We ran transition-state theory on RPBE with r2SCAN+rVV10's prefactor on a single zirconium adatom at a close-packed step of W(110) (remark: the same calculation in r2SCAN+rVV10 missed its lab check on barriers) and found that its hop frequency per pathway on the terrace at 25 °C is 82000 s⁻¹, its hop frequency per pathway on the terrace at 100 °C is 2.5e+06 s⁻¹, its hop frequency per pathway on the terrace at 250 °C is 1.2e+08 s⁻¹ and its hop frequency per pathway on the terrace at 400 °C is 1e+09 s⁻¹. When one adsorbed bismuth atom at a step with a triangular microfacet (B type) on the (111) surface of rhodium is calculated with transition-state theory on RPBE with PBEsol's prefactor (remark: the same calculation in r2SCAN+rVV10 missed its lab check on barriers), the hop frequency per pathway on the terrace at 25 °C is 1.6e+09 s⁻¹, the hop frequency per pathway on the terrace at 100 °C is 6.1e+09 s⁻¹ and the hop frequency per pathway on the terrace at 250 °C is 2.9e+10 s⁻¹. When a single nickel adatom at a close-packed step of Nb(110) is calculated with transition-state theory on RPBE with PBEsol's prefactor (remark: the same calculation in r2SCAN+rVV10 missed its lab check on barriers; the slab's magnetism may be an artefact), the hop frequency per pathway on the terrace at 25 °C is 730000 s⁻¹, the hop frequency per pathway on the terrace at 100 °C is 1.4e+07 s⁻¹, the hop frequency per pathway on the terrace at 250 °C is 4e+08 s⁻¹ and the hop frequency per pathway on the terrace at 400 °C is 2.6e+09 s⁻¹. When one adsorbed gold atom at a step with a triangular microfacet (B type) on the (0001) surface of titanium is calculated with transition-state theory on RPBE with PBEsol's prefactor (remark: the same calculation in r2SCAN+rVV10 missed its lab check on barriers; only a scale, as the barrier is under 3 kT), the hop frequency per pathway on the terrace at 100 °C is 7.8e+10 s⁻¹, the hop frequency per pathway on the terrace at 250 °C is 1.8e+11 s⁻¹ and the hop frequency per pathway on the terrace at 400 °C is 2.9e+11 s⁻¹. When a single indium adatom at a close-packed step of Ir(100) is calculated with transition-state theory on PBEsol with r2SCAN+rVV10's prefactor (remark: the same calculation in r2SCAN+rVV10 missed its lab check on barriers), the hop frequency per pathway on the terrace at 25 °C is 190 s⁻¹, the hop frequency per pathway on the terrace at 100 °C is 23000 s⁻¹, the hop frequency per pathway on the terrace at 250 °C is 5.2e+06 s⁻¹ and the hop frequency per pathway on the terrace at 400 °C is 1.1e+08 s⁻¹. When a single adatom of Cu at a step of type A (square microfacet) on Au(111) is calculated with transition-state theory on RPBE with r2SCAN+rVV10's prefactor (remark: the same calculation in r2SCAN+rVV10 missed its lab check on barriers), the hop frequency per pathway on the terrace at 25 °C is 3.5e+10 s⁻¹ and the hop frequency per pathway on the terrace at 100 °C is 8.2e+10 s⁻¹. We ran transition-state theory on RPBE with PBEsol's prefactor on a single adatom of Cr at a step of type A (square microfacet) on Pt(111) (remark: the same calculation in r2SCAN+rVV10 missed its lab check on barriers; only a scale, as the barrier is under 3 kT) and found that its hop frequency per pathway on the terrace at 400 °C is 2.2e+11 s⁻¹. We ran transition-state theory on r2SCAN+rVV10 with RPBE's prefactor on a single rhodium adatom at a close-packed step of Ni(100) (remark: this method missed its lab check on barriers) and found that its hop frequency per pathway on the terrace at 25 °C is 0.00063 s⁻¹, its hop frequency per pathway on the terrace at 100 °C is 0.89 s⁻¹, its hop frequency per pathway on the terrace at 250 °C is 3400 s⁻¹ and its hop frequency per pathway on the terrace at 400 °C is 340000 s⁻¹. When a single Sn adatom at a B step (with a triangular microfacet) of Ru(0001) is calculated with transition-state theory on RPBE with PBEsol's prefactor (remark: the same calculation in r2SCAN+rVV10 missed its lab check on barriers), the hop frequency per pathway on the terrace at 25 °C is 2.4e+10 s⁻¹ and the hop frequency per pathway on the terrace at 100 °C is 5.4e+10 s⁻¹. When one adsorbed nickel atom at a step with a triangular microfacet (B type) on the (111) surface of copper is calculated with transition-state theory on RPBE with r2SCAN+rVV10's prefactor (remark: the same calculation in r2SCAN+rVV10 missed its lab check on barriers; only a scale, as the barrier is under 3 kT), the hop frequency per pathway on the terrace at 25 °C is 4.1e+11 s⁻¹, the hop frequency per pathway on the terrace at 100 °C is 5.7e+11 s⁻¹, the hop frequency per pathway on the terrace at 250 °C is 8.3e+11 s⁻¹ and the hop frequency per pathway on the terrace at 400 °C is 1e+12 s⁻¹. We ran transition-state theory on PBEsol on one adsorbed antimony atom at a step with a triangular microfacet (B type) on the (0001) surface of hafnium (remark: the same calculation in r2SCAN+rVV10 missed its lab check on barriers) and found that its hop frequency per pathway on the terrace at 25 °C is 3.9e+10 s⁻¹ and its hop frequency per pathway on the terrace at 100 °C is 8.4e+10 s⁻¹.